We ran rev-vdW-DF2 on the splitting of surface-bound NH into adsorbed hydrogen and nitrogen atoms on Si-terminated CoSi2(111) (remark: this method missed its lab check) and found that its activation energy (E_a) relative to the adsorbed reactant state is 1.70 eV.